We ran r2SCAN meta-GGA on La₂O₅Zr (101) (No. 62) and found that its VBM depth below vacuum is 5.2 eV.